interstitial H near the interface of amorphous Al2O3 on amorphous Si3N4, 2.4 Å into the amorphous Si3N4 from interface 2, bonded to 1 N at charge +1, bonded to 1 Si at charge -1; HISS (remark: one site in one model; not converged with the cell's size; its depth differs with its charge; the same calculation in HSE06 missed its lab check); Fermi level above the amorphous Si3N4 VBM at which charge states +1 and -1 have equal formation energy: 3.01 eV
N on O's site near the interface of SiO2 on Si3N4, 5.2 Å into the amorphous SiO2 from interface 2, at a site bonded to 2 Si; DFT-HSE06 (remark: one site in one model; one charge is only metastable; this method missed its lab check); Fermi level above the amorphous Si3N4 VBM at which charge states +1 and 0 have equal formation energy: -1.10 eV; energy from the +1/0 transition level up to the amorphous Si3N4 CBM: 5.54 eV; Fermi level above the amorphous SiO2 VBM at which charge states +1 and 0 have equal formation energy: 1.26 eV; energy from the +1/0 transition level up to the amorphous SiO2 CBM: 6.21 eV